crystal  symmetry  system  functional  remark  result
hexagonal Co5Ir(10-10) surface  P-62m  3.8 Å thick layer  hybrid DFT (HSE06)  -  net magnetic moment μ 1.94 μB/atom
monoclinic Co2Sc2Si  C2/c  -  MACE-MPA-0 (machine-learned potential)  without LO-TO splitting  maximum zone-center phonon frequency (no LO-TO splitting) 339 1/cm
epsilon-TaN  P-62m  silver substitutional on tantalum (3-fold site), 11.1% Ag substitution  DFT (r2SCAN)  -  a-axis lattice constant 5.245 Å; c lattice constant 2.893 Å; ⟨d⟩ from the doped site to its 3 NNs 2.217 Å; atomic volume change ΔΩ/Ω0 1.139 %
orthorhombic Rh2La5Ge  Fmmm  neutral germanium-on-rhodium antisite, 32-atom supercell, elemental reference states  hybrid DFT (HSE06)  doubtful: it includes the strain energy of another functional's geometry  E_f -0.39 eV
tetragonal SnCu2Sc2(101) surface  P4/mbm  4.7 Å thick layer  HSE12s  -  density of states within about 0.2 eV of the Fermi energy 0.734 states/eV per atom
tetragonal Zn4AuPd3  P4/mmm  mercury substitutional on gold, sublattice concentration 1/4  DFT (PBEsol)  -  density of states within about 0.4 eV of the Fermi energy 0.282 states/eV per atom
CaV2O6  C2/c  -  DFT (r2SCAN)  -  cell volume per atom 16.0 Å^3/atom
tetragonal ordered Cd0.25Hg0.5Zn0.25S  I-42m  -  Stillinger-Weber (force field)  -  arithmetic mean of the Voigt and Reuss shear moduli 26.70 GPa; Young's modulus (Voigt–Reuss–Hill average) 70.67 GPa; elastic stiffness c11 93.79 GPa; elastic stiffness c12 51.16 GPa; elastic stiffness c13 53.08 GPa; elastic stiffness c33 98.94 GPa